First-principles data

DFT-HSE06 gives rhombohedral Rb<sub>3</sub>YTeO<sub>6</sub> (space group R-3c) a calculated direct band gap of 4.10 eV. G₀W₀@r²SCAN (with r²SCAN's spin-orbit coupling added) predicts that rhombohedral BaAgTeF (space group R-3m) has a minimum vertical band gap from one-shot GW with spin-orbit coupling of 2.18 eV and a calculated E<sub>g</sub>,dir − E<sub>g</sub> (G0W0+SOC) of 0.03 eV. DFT-r2SCAN gives the (110) face of cubic Ti<sub>6</sub>Co<sub>7</sub>Al<sub>16</sub> intermetallic (space group Fm-3m) a surface formation energy of 2.03 J/m². G₀W₀@r²SCAN (with r²SCAN's spin-orbit coupling added) gives pyrite-type MgSe<sub>2</sub> a minimum vertical band gap from one-shot GW with spin-orbit coupling of 3.39 eV and a calculated E<sub>g</sub>,dir − E<sub>g</sub> (G0W0+SOC) of 0.16 eV. DFT-r2SCAN gives tetragonal tungsten germanide W<sub>5</sub>Ge<sub>3</sub> (space group P4/nmm) a shear modulus μ of 163 GPa and a Young's modulus E of 400 GPa. DFT-HSE06 predicts that orthorhombic Ga<sub>6</sub>Te<sub>5</sub>Se (space group Cmc2<sub>1</sub>) has a calculated direct band gap of 1.38 eV and a calculated energy gap including spin-orbit interaction of 1.12 eV. DFT-r2SCAN predicts that hexagonal radium zirconium tantalum oxide Ra<sub>2</sub>ZrTaO<sub>6</sub> (space group P6<sub>3</sub>/mmc) has an incompressibility of 151 GPa. DFT-r2SCAN predicts that Sc2Zr3In10Pb5 (space group F222) has an incompressibility of 69 GPa. DFT-r2SCAN gives the triclinic lithium molybdenum oxide Li<sub>4</sub>MoO<sub>5</sub>(010) surface (space group P-1) (remark: may be polar) a surface formation energy of 0.95 J/m². DFT-r2SCAN predicts that rhombohedral PbLaMgTaO<sub>6</sub> (space group R3) has a magnetic moment of 0.00 μB/atom. DFT-r2SCAN predicts that rhombohedral sodium calcium cobalt oxide NaCa<sub>3</sub>CoO<sub>6</sub> (space group R-3c) has a cell volume per atom of 11.7 Å^3/atom. DFT-r2SCAN predicts that the orthorhombic Ag<sub>3</sub>SbS<sub>4</sub>(010) surface (space group Pmn2<sub>1</sub>) has a valence band maximum below the vacuum level of 5.78 eV.